We ran HSE06 ΔSCF on r2SCAN+rVV10 geometries on a C atom (in C6H19N3Sb; bonded to 3 H and N; C-N 1.48 Å; one of 2 alike) of reacted Sb(NMe2)3 (turned into C6H19N3Sb (with H from the slab, on O)) on OH-terminated α-cristobalite SiO2(101) bearing 4.9 single Si–OH groups per square nanometer (coverage 0.61 per nm²) (remark: its lab check passed, but had no case like this; other products may be lower; less sure, as electrons probably drifted into a level that the hole pulls down) and found that its C 1s core ionization energy (relative to the vacuum level of the surface with no adsorbate, calibrated using one experimental peak) is 291.79 eV. We ran RPBE ΔSCF on r2SCAN+rVV10 geometries on a C atom (bonded to 2 H and 2 C; 4.2 Å above the adsorbate-free surface's top heavy atom) of intact adsorbed HexSH on adsorbate-free Mo(110) (coverage 0.89 per nm²) (remark: its lab check passed, but had no case like this; at best metastable, as a reacted form is lower; the hole is probably overscreened in this small cell; a charge-transfer final state, so the main line may lie higher) and found that its C 1s BE (vs. EF, one-point calibration to experiment) is 285.62 eV. When a C atom (in C4H10NSi; bonded to 3 H and C) of reacted SiH3(NEt2) (split into C4H10NSi (on Ru) and 3 × H (on Ru)) on bare Ru(0001) (coverage 0.99 per nm²) is calculated with RPBE ΔSCF on r2SCAN+rVV10 geometries (remark: its lab check passed, but had no case like this; other products may be lower; the hole is probably overscreened in this small cell; a charge-transfer final state, so the main line may lie higher), the C 1s BE (vs. EF, one-point calibration to experiment) is 285.13 eV. We ran PBEsol ΔSCF on r2SCAN+rVV10 geometries on a C atom (bonded to O and 2 C, and to O of the surface) of intact adsorbed hexafluoroacetylacetone (enol) on ZrO2(-111) (monoclinic, clean surface) (coverage 0.75 per nm²) (remark: its lab check passed, but had no case like this; at best metastable, as a reacted form is lower) and found that its C 1s core ionization energy (relative to the vacuum level of the surface with no adsorbate, calibrated using one experimental peak) is 293.70 eV. When a C atom (in C12H14Hf; bonded to 3 H and C; 2.4 Å above the adsorbate-free surface's top heavy atom) of the adsorbed product of the step O-H* + O-Hf(MeCp)2(OMe)* → (O)2Hf(MeCp)2* + MeOH (earlier: Hf(MeCp)2Me(OMe) binds at O-H and loses Me as CH4) on hydroxylated monoclinic HfO2(-111), with 2.3 terminal OH and 2.3 bridging OH per nm² (coverage 0.76 per nm²) is calculated with PBEsol ΔSCF on r2SCAN+rVV10 geometries (remark: its lab check passed, but had no case like this; the product may have lower forms), the C 1s core ionization energy (relative to the vacuum level of the surface with no adsorbate, calibrated using one experimental peak) is 290.09 eV. When a C atom (in C2F3O2; bonded to 3 F and C) of reacted CF3COOH (split into C2F3O2 (on Si) and H (on Si)) on clean Si(100)-p(2×2) surface with asymmetric dimers (coverage 0.85 per nm²) is calculated with HSE06 ΔSCF on r2SCAN+rVV10 geometries (remark: other products may be lower; less sure, as electrons probably drifted into a level that the hole pulls down), the C 1s core ionization energy (relative to the vacuum level of the surface with no adsorbate, calibrated using one experimental peak) is 296.75 eV. When a C atom (bonded to H, 2 C and Co; one of 5 alike) of intact adsorbed CoCp2 on adsorbate-free Ir(111) (coverage 0.98 per nm²) is calculated with RPBE ΔSCF on r2SCAN+rVV10 geometries (remark: its lab check passed, but had no case like this; partly dissociated, with a bond stretched by over 18%), the C 1s BE (vs. EF, one-point calibration to experiment) is 284.05 eV. When a C atom (bonded to 2 O and C, and to O of the surface) of intact adsorbed CF3COOH on clean α-Al2O3(0001) surface (coverage 0.73 per nm²) is calculated with PBEsol ΔSCF on r2SCAN+rVV10 geometries (remark: its lab check passed, but had no case like this; at best metastable, as a reacted form is lower; a bond of the surface opens), the C 1s core ionization energy (relative to the vacuum level of the surface with no adsorbate, calibrated using one experimental peak) is 294.66 eV. We ran PBEsol ΔSCF on r2SCAN+rVV10 geometries on a C atom (in C2H8NSi; bonded to 3 H and N; C-N 1.48 Å) of reacted SiH3(NMe2) (split into C2H8NSi (on O and Zn) and H (on Ga)) on bare a-InGaZnO4 surface (coverage 0.86 per nm²) (remark: its lab check passed, but had no case like this; one small patch, and a learned potential made the glass; other products may be lower) and found that its C 1s core ionization energy (relative to the vacuum level of the surface with no adsorbate, calibrated using one experimental peak) is 291.93 eV. When a C atom (bonded to H, 2 C and Hf; one of 5 alike) of intact adsorbed HfCp(NMe2)3 on bare NiAl (110) substrate (coverage 1.08 per nm²) is calculated with RPBE ΔSCF on r2SCAN+rVV10 geometries (remark: its lab check passed, but had no case like this; the hole is probably overscreened in this small cell; a charge-transfer final state, so the main line may lie higher), the C 1s BE (vs. EF, one-point calibration to experiment) is 285.41 eV.